Task: estimate the MS2 result for the trigonal ordered Si₀.₅Ge₀.₅(112̄0) surface [P3m1, No. 156] (7.9-Å-thick slab passivated with hydrogen).
Answer: ionisation energy 4.88 eV

Task: estimate the LDA result for a neutral Cd vacancy (site 1 of 5) in Cd5HgSe5Te [P3m1] (36-atom cell, from the pure elements) (remark: doubtful: it includes the strain energy of another functional's geometry).
Answer: ΔE_f 2.17 eV

Q: What does PBE0 give for orthorhombic MgNa₂SeS [I2₁2₁2₁, No. 24] (remark: doubtful: it includes the strain energy of another functional's geometry)?
A: The formation energy referenced to the P4̄m2 phases of Na₂MgSe₂ and Na₂MgS₂ is 0.856 meV atom⁻¹.

Task: estimate the PET-OMat-S (machine-learned potential) result for the rhombohedral Mo₃NbTa(112̄0) surface [R3m, No. 160] (4.5 Å thick layer).
Answer: specific surface energy 2.54 J/m^2

Q: What does GGA-PBE give for trigonal GaAlCu₂O₄ [P3̄m1, No. 164]?
A: The volume is 10.8 Å^3/atom.

Task: estimate the GGA-PBEsol result for a (110) film of CuSn4 (about 8 Å thick, with In for the outermost Sn).
Answer: theoretical band gap 0.00 eV

Q: What does GGA-PBEsol give for the thortveitite-type magnesium diarsenate(110) surface [C2/m, No. 12] (5.1 Å thick layer)?
A: The specific surface energy is 0.65 J/m^2.

Task: estimate the SevenNet-0 (machine-learned potential) result for orthorhombic Ni₉PtFe₂ [Cmmm, No. 65].
Answer: formation enthalpy -0.02 eV atom⁻¹

Q: What does GGA-PBEsol give for cubic Zn₈Au₇Ag [Pm3̄m, No. 221]?
A: The theoretical band gap is 0.00 eV.

Q: What does RPBE give for Al incorporated on the Ge sublattice (Al_Ge) in orthorhombic ordered TiGe₀.₅Si₁.₅ [C222₁, No. 20] (sublattice concentration 1/4)?
A: The density of states within about 0.4 eV of the Fermi energy is 0.390 states/eV per atom.

Task: estimate the PBE+D3(BJ) result for hexagonal MoPBr [P6₃mc, No. 186] (remark: doubtful).
Answer: Hill-averaged shear modulus G_H 45.54 GPa, E_Hill 110.4 GPa, elastic tensor component C11 178.0 GPa, elastic tensor component C12 43.38 GPa, elastic tensor component C13 28.95 GPa and elastic tensor component C33 73.52 GPa

Q: What does r²SCAN+rVV10 give for the (100) surface of Ni2Cu3 [C2/m] (3.6 Å film)?
A: The density of states within about 0.2 eV of the Fermi energy is 1.034 states/eV per atom.